Calculated properties

formula	case	method	remark	harmonic normal-mode frequency [cm-1]
amorphous SiO2 with 4.1 OH per nm²	band of the bend of OH bonded to Si (mixed with the motion of the slab's own bonds; one mode per cell) at the reacting site after the step O-H* + (O)2HfCl2* → (O)3HfCl* + HCl (earlier: HfCl4 binds at O-H and loses Cl as HCl, then the grafted group loses Cl as HCl to another O-H), 1.5 nm² cell	PBEsol	such values missed their lab check in r2SCAN+rVV10; one small patch, and a learned potential made the glass; the product may have lower forms; less sure, as it couples to atoms that were held	819